DFT results

According to DFT-PBEsol, Al2SiGeP2 [Cm] has a maximum phonon frequency at Γ (simulation cell) of 438.9 cm⁻¹ and an AlSiP–AlGeP mixing energy (R3m endmembers as reference) of 17.23 meV atom⁻¹.

According to DFT-r2SCAN, rhombohedral LAO has a maximum phonon frequency at Γ (simulation cell) of 767.2 cm⁻¹.